First-principles data

DFT-PBEsol run on ferroelectric TaLiO3, under uniaxial strain of -0.8% in the [0001] direction finished: mean transverse strain = 0.238 %
DFT-PBE run on PdIr2 (space group I4/mmm), under uniaxial strain of -4.5% in the [001] direction finished: mean transverse strain = 1.586 %